Simulation summary

1. Rb2ClI (#123): PBEsol calculated max. energy gap near E_F 3.328 eV, calculated HOMO-LUMO gap 3.328 eV
2. SnGeO4 (#164): rVV10 calculated max. energy gap near E_F 1.380 eV, calculated HOMO-LUMO gap 1.380 eV
3. In2AlP2As(11-20) surface (#156), 8.3 Å film: PW91 (remark: doubtful: it includes the strain energy of another functional's geometry) E_surf 0.65 J/m2
4. 6H-SiC (#186), phosphorus replacing silicon (site 1 of 3), 5.56% P: LDA (remark: doubtful) calculated max. energy gap near E_F 1.779 eV [experiment: undoped SiC (α (mainly 6H), P63mc): band gap 2.86 eV (298 K)]
5. In2GaAs3 (indium gallium arsenide) (#9), (010)-oriented surface, 19.0 Å film: HSEsol calculated direct band gap 1.104 eV
6. Si2CGe (#156): r2SCAN+rVV10 DOS within ~0.4 eV of E_F 0.186 states/eV per atom
7. B6P (#166): PBE volume 8.8 A^3/atom
8. PbAlGeH (#156): r2SCAN (remark: doubtful: two programs disagree under PBEsol) c lattice constant 5.074 Å